First-principles data

AlGaNb2O8 (Cm, No. 8) (+0.5% strain applied along the [001] axis) was studied in r2SCAN (remark: doubtful), where its hole mass (harmonic mean over directions) equals 2.609 m_e.